palladium ditelluride [P-3m1] by r2SCAN+rVV10 → ρ 8.18 g/cm³, energy above the convex hull of competing phases -52 meV/atom, cohesive energy 3.50 eV/atom, density of states at the Fermi level 0.47 per eV per atom; vs expt.: density = 8.3 g/cm³ (Cd(OH)2 (C6) type, single crystal, X-ray density)
Rb3Ge2Br7 [P21/c] by r2SCAN+rVV10 → ρ 3.95 g/cm³, energy above the convex hull of competing phases -5 meV/atom, cohesive energy 3.08 eV/atom